Calculated properties

At the r²SCAN level, Y3PdAl3Si2 (P-62m) shows a total magnetic moment per atom of 0.0 μ_B/atom.
According to GGA-PBE, Hf3Rh2Si3 (Cmcm) has a total magnetic moment per atom of 0.0 μ_B/atom.